compound  method  remark  relative energy of the lower-edge step site (terrace = 0) [eV]
single Cr adatom at a triangular-microfacet step edge (B step) on the (0001) face of Ru  GGA-PBEsol  functionals disagree on its spin  -0.520